Simulation summary

1. α-Al2O3 (R-3c), Zr on Al's site next to interstitial H, charge +1, spin 1/2, about C1 symmetry: r2SCAN on HSE06 geometries (remark: this charge is never the stable one) net spin on all the Al atoms 0.01 electrons, net spin on all the H atoms 0.53 electrons, net spin on all the O atoms 0.35 electrons, net spin on all the Zr atoms 0.11 electrons